First-principles data

When GdZn₃ (Pm3̄m) is calculated with r2SCAN, the V/N is 19.4 Å³ per atom.

When RaTiF₆ (Fm3̄m) is calculated with HSE06, the theoretical E_g is 7.31 eV.

We ran r2SCAN+rVV10 on Fe2O2F (C2/c) and found that its net magnetization is 0.00 μB/atom.

We ran r2SCAN+rVV10 on RbAlGe₂O₆ (P3̄1m) and found that its bulk modulus is 79 GPa.

We ran r2SCAN+U+rVV10 on Na₅Mn₄AlO₁₀ (C2/m) and found that its formation energy from the elements is -2.16 eV atom⁻¹.

We ran HSE06 on BiHgO₂Cl (P4/nmm) and found that its theoretical direct gap E_g^dir is 3.03 eV.

We ran r2SCAN on Ti₂CoNi (P4/mmm) and found that its crystal density is 6.63 g/cm3, its energy relative to the most stable decomposition products is 39 meV atom⁻¹, its cohesion energy is 5.05 eV atom⁻¹ and its DOS(E_F) is 0.87 per eV per atom.

When AgBiF4 (P-6) is calculated with HSE06, the theoretical direct gap E_g^dir is 4.83 eV, the theoretical band gap with SOC is 4.11 eV, the crystal density is 7.70 g/cm3 and the energy relative to the most stable decomposition products is -6 meV atom⁻¹.

We ran r2SCAN on A15 Nb₃Si (Pm3̄n) and found that its shear modulus of elasticity is 77 GPa and its Young's modulus is 203 GPa.

When radium azide (P2₁/m) is calculated with r2SCAN, the V/N is 17.4 Å³ per atom.

When AgMoF₈ (P4/n) is calculated with r2SCAN+U (remark: the magnetic order is undecided), the net magnetization is 0.10 μB/atom.

We ran r2SCAN on La₂Cu₂Br (P6̄m2) (spin polarization neglected) and found that its V/N is 26.1 Å³ per atom.

When CuW₃Se₆ (Cmc2₁) is calculated with r2SCAN, the V/N is 20.2 Å³ per atom.

When Rb₂AgPdCl₆ (Fm3̄m) is calculated with r2SCAN+rVV10, the crystal density is 3.97 g/cm3, the energy relative to the most stable decomposition products is -9 meV atom⁻¹, the cohesion energy is 3.13 eV atom⁻¹ and the DOS(E_F) is 0.17 per eV per atom.

When Ag2BaTe2 (Pnma) is calculated with r2SCAN, the crystal density is 6.65 g/cm3, the energy relative to the most stable decomposition products is -25 meV atom⁻¹ and the cohesion energy is 3.39 eV atom⁻¹.

We ran a study of an altermagnet's splitting in HSE06 (with r2SCAN+U's k-mesh correction) on Mn₂CrCl₆ (Pnnm) (remark: from a coarse k-mesh) and found that its average altermagnetic spin splitting (HSE06) is 0.124 eV.